amorphous In-Ga-O with In:Ga = 1:5, Ga atom (bonded to 4 O; 3.71 Å from the defect) at interstitial H (charge -1; as H on metal; nearest metals Ga at 1.5 Å, Ga at 2.7 Å, Ga at 2.8 Å, Ga at 2.9 Å and Ga at 3.1 Å)
functional: HSE06 on r²SCAN geometries
remark: such values missed their lab check; a learned potential made the glass; usually not the lowest form at this charge
⁷¹Ga quadrupolar coupling constant C_Q: 19.6 MHz